{"formula": "Y4Al3Zn3", "sg": "Amm2", "xc": "r2SCAN+SOC", "remark": "doubtful: it includes the strain energy of another functional's geometry", "ΔE_mix vs. Cmcm Y2Al3 and Cmcm Y2Zn3 [meV/atom]": -15.38}